Simulation summary

Compound & Space group & System & Theory & Remark & Calculated band gap [eV] & observed \\
\hline
CrAu₂ & Fmmm, orthorhombic & - & r²SCAN & - & 0.00 & - \\
NaLi₂MoF₆ & R3̄, rhombohedral & +1.5% [0001] uniaxial strain & HSE06 & - & 4.49 & - \\
Sc₂Nb₂SnGe & Imma, orthorhombic & - & TM & - & 0.00 & - \\
SrCa₃Au₄Sb₄ & Fmm2, orthorhombic & - & r²SCAN & - & 0.00 & - \\
TaTiMoP₃ & R3, rhombohedral & - & HSE06 & - & 0.00 & - \\
CsCd₄P₂As & P4/mmm, tetragonal & - & HSE06 & - & 1.09 & - \\
rock-salt CaO & Fm-3m & +5.4% shear strain between [110] and [001] & B3LYP & - & 5.54 & unstrained CaO (rock-salt, Fm-3m): band gap = 7.09 eV \\
A15 Nb₃Te & - & - & PBEsol & - & 0.00 & band gap = 0 eV (A15, a metal, no gap) \\
YScIn₂N₄ & I4̄m2, tetragonal & (001) biaxial strain, ε = +1.5% & HSE06 & - & 2.17 & - \\
MgZnSe₂ & R3̄m, rhombohedral & (0001) biaxial strain, ε = +1% & HSE06 & - & 1.21 & - \\
KAgZn₃O₄ & Cm, monoclinic & under biaxial strain of +2.4% in the (010) plane, other dimensions fixed & DD-r2SCANH & - & 2.28 & - \\
Ta₂Se₃ & P2₁/m, monoclinic & - & HSE12s+SOC & - & 0.00 & - \\
TiTeHBr & R3m & - & r2SCAN+D3(BJ) & - & 1.20 & - \\
Bi₅SbO₈S & P1, triclinic & - & DD-r2SCANH & - & 2.90 & - \\
Sn₂GeSi & R3m, rhombohedral & - & r2SCAN+rVV10 & - & 0.00 & - \\
Cs2KRhCl6 & Fm-3m & - & HISS+SOC & - & 4.27 & - \\
Ta₄AlC₂As & P6̄m2, hexagonal & - & r²SCAN & - & 0.00 & - \\
Ba₄AsBr₂Cl₃ & Imm2, orthorhombic & - & AM05 & - & 1.87 & - \\
ZrCuZn2 & F-43m & - & HSE06 & - & 0.00 & - \\
Sc₂SiO₅ & Cmc2₁, orthorhombic & - & PBEsol & - & 4.10 & - \\
rhombohedral Sb₂Te₃ & R3̄m, rhombohedral & uniaxial strain ∥ [11̄00]: +1.6%, transverse dimensions constant & HSE06+D3(BJ) & doubtful: the gap is so narrow that the bands may be crossed or inverted & 0.13 & unstrained Sb2Te3 (rhombohedral, R-3m): band gap = 0.3 eV \\
Pb₅SnTe₆ & C2/m, monoclinic & - & LDA & - & 0.45 & - \\
Mg2ZnS3 & P63/mcm & on the lattice of Mg2ZnSe3 & WC & - & 1.93 & - \\
Sr₂ScNbO₆ & Fm3̄m, cubic & cell parameters taken from Ba₂ScNbO₆ & DD-r2SCANH & - & 4.89 & - \\